We ran DFT (r2SCAN) on the Cl-doped Σ17(410)[001] symmetric tilt grain boundary in fcc Cu (Cu-site substitution, d = 0.9 Å from the GB plane, GB area per solute 0.79 nm²) (remark: this method missed its lab check) and found that its segregation energy relative to a substitutional site in bulk Cu (negative = favorable segregation) is -1.29 eV.